Computed values

GaNiNb in P-6m2, hexagonal by r2SCAN => plasma frequency 2.86 eV, rms Fermi velocity 2.99 ×10⁵ m/s, resistivity times mean free path 20.3 ×10⁻¹⁶ Ω m², lowest plasma frequency 2.27 eV, highest plasma frequency 3.77 eV, resistivity times mean free path along best axis 11.7 ×10⁻¹⁶ Ω m²
HfPu3Na4S8 in R-3m, rhombohedral by r2SCAN => plasma frequency 0.56 eV, rms Fermi velocity 0.72 ×10⁵ m/s, resistivity times mean free path 136 ×10⁻¹⁶ Ω m², lowest plasma frequency 0.28 eV, highest plasma frequency 0.65 eV, resistivity times mean free path along best axis 99.5 ×10⁻¹⁶ Ω m²
Y4SbTe7 in P-4m2, tetragonal by r2SCAN+rVV10 => plasma frequency 4.93 eV, rms Fermi velocity 13.8 ×10⁵ m/s, resistivity times mean free path 28.5 ×10⁻¹⁶ Ω m², lowest plasma frequency 0.18 eV, highest plasma frequency 6.04 eV, resistivity times mean free path along best axis 19.0 ×10⁻¹⁶ Ω m²
YSc5S6 in C2/m by r2SCAN => plasma frequency 5.83 eV, rms Fermi velocity 6.84 ×10⁵ m/s, resistivity times mean free path 10.3 ×10⁻¹⁶ Ω m², lowest plasma frequency 5.59 eV, highest plasma frequency 6.01 eV, resistivity times mean free path along best axis 9.77 ×10⁻¹⁶ Ω m²